First-principles data

MgGaAs in C2, (100) surface, 11.1 Å film by DFT-LDA => WF 4.42 eV
Sc3Pd2NiSn3 in P-62m by HISS => electronic density of states near the Fermi level (within about 0.4 eV) 0.236 states/eV per atom
TaWMoP3 in P-6m2, hexagonal, Nb_Ta (site 1 of 2), substituted fraction x = 1/6 by r2SCAN meta-GGA => substitution energy E_sub -0.26 eV
MgGeO3, (110) thin film, about 8 Å thick, with sulfur in place of the outermost oxygen by r2SCAN-L => E_vac − E_VBM 6.00 eV
Ba2HfS4 in P21/m, As substituting for S (site 1 of 3), 1 in 16 by r2SCAN meta-GGA => calculated largest E_g near the Fermi energy 1.588 eV, calculated energy gap between occupied and unoccupied states 0.637 eV
thortveitite-type Sc2Ge2O7 in C2/m, Bi substituting for Ge, 1 in 6 by HSE06 hybrid DFT => substitution energy E_sub 4.70 eV
Fe6B2Si in Immm, orthorhombic, neutral V_Fe (3-fold site), pure-element reservoirs, 36-atom supercell by optB88-vdW (remark: doubtful: it includes the strain energy of another functional's geometry) => defect formation energy 1.32 eV
CoAgAl2 in I-4m2, tetragonal by vdW-DF-cx => calculated energy gap 0.00 eV
TiIr2Cu in P4/mmm by BEEF-vdW => electronic density of states near the Fermi level (within about 0.4 eV) 0.790 states/eV per atom
Sr3Mg2Al4 in C2/m, (010) surface, 4.8 Å film by optB88-vdW => WF 2.51 eV
Hf4ZrSc3Al12 in P1, triclinic by r2SCAN meta-GGA => heat of formation -0.47 eV atom⁻¹
epsilon-FeSi, Ag_Fe, substituted fraction x = 1/32 by r2SCAN meta-GGA => cell length a 4.456 Å, mean dopant-site bond length (CN = 13) 2.628 Å, ΔV_atom/V_atom 3.624 %
Pd3Al in Pm-3m, cubic by mBEEF => atomic volume 14.2 Å³ per atom
SrAuP in Immm, orthorhombic, (100) facet, 4.3 Å thin film by HSE06 hybrid DFT (remark: doubtful: it includes the strain energy of another functional's geometry) => γ_surf 0.80 J m⁻²
Gd2ZrO5 in Cmcm, orthorhombic, (001) facet, 5.4 Å thin film by HSE06 hybrid DFT => maximum local spin moment 6.867 μ_B
Y2Pd3AgAl4 in P-4m2, neutral Pd vacancy (4-fold site), 30-atom cell, from the pure elements by DFT (PBEsol) (remark: doubtful: it relaxed to a cell whose proportions differ from the given one's by over 8%) => defect formation energy 2.34 eV
Al2PSb in I-42d, (110) surface, 6.2 Å film by r2SCAN+D3(BJ) => EA 4.99 eV
Rb2Sb2Al2O7 in P-3m1, trigonal by WC => calculated largest E_g near the Fermi energy 3.581 eV, calculated energy gap between occupied and unoccupied states 3.581 eV
SnPt2Se6 in P-31m, trigonal, 2D sheet, layer number N = 1 by HSEsol => CBM effective mass 0.47 m_e
1T-HfSe2 in P-3m1, sheet, 1 layer by PET-MAD-S 1.6+D3(BJ) (machine-learned potential) => cleavage energy E_cl 0.34 J m⁻²
La2IrAg in R-3m, (11-20) surface, 8.4 Å film by r2SCAN meta-GGA => average nearest-neighbor distance ⟨d_NN⟩ 2.857 Å, film thickness t from the outermost nuclear positions 6.800 Å, closest atom–atom distance 2.730 Å
CuGaSn3O8 in Cm, monoclinic by r2SCAN meta-GGA => cell length a 9.507 Å, cell parameter along the b axis 6.191 Å, unit-cell edge length c 5.409 Å
IrNi2AgO6 in R3, rhombohedral, F_O (4-fold site), substituted fraction x = 1/24 by PBEsol+DMFT => long-time d-shell moment in the paramagnet (maximum over sites) 1.725 μ_B, maximum short-time (τ = 0) d-shell moment 1.841 μ_B
La3Pt2Ge4 in C2/m, monoclinic by PET-MAD-S 1.6 (machine-learned potential) => K_0 78 GPa
PtPdNi2 in R3m, (11-20) surface, 5.3 Å film by DFT (PBEsol) => calculated energy gap 0.00 eV
Ca2Ag4ZnAl3 in P-4m2, tetragonal, Pb_Ag (site 3 of 3), substituted fraction x = 1/16 by DFT (PBEsol) => substitution energy E_sub 0.14 eV
Fr2BiF6 in P-3m1, trigonal by DFT (PBEsol) => Voigt–Reuss–Hill shear modulus 8.87 GPa, Young's modulus E in the Hill approximation 23.25 GPa, c11 34.77 GPa, c12 16.50 GPa, c13 14.72 GPa, c33 25.23 GPa
L12 VRh3, Bi_Rh, substituted fraction x = 1/24 by HSE06 hybrid DFT => substitution energy E_sub 1.40 eV
Mn4Rh4CoIr3Si4 in P-43m by PET-OMat-S (machine-learned potential) => atomic volume 13.2 Å³ per atom
Zn4SSe2Te in R3m by r2SCAN meta-GGA => hole eff. mass (directional harmonic avg.) 0.301 m_e
Nb2WSi2 in P4/mbm, tetragonal by r2SCAN meta-GGA => cell length a 6.582 Å, unit-cell edge length c 3.526 Å, calculated density 9.258 g/cm³, average nearest-neighbor distance ⟨d_NN⟩ 2.511 Å, closest atom–atom distance 2.421 Å
Ca4GaSb in P4/mmm, neutral Ca vacancy, 24-atom cell by r2SCAN meta-GGA => average displacement of first-nearest-neighbor atoms away from the defect site -0.103 Å, maximum displacement of a host atom from its unrelaxed position 0.293 Å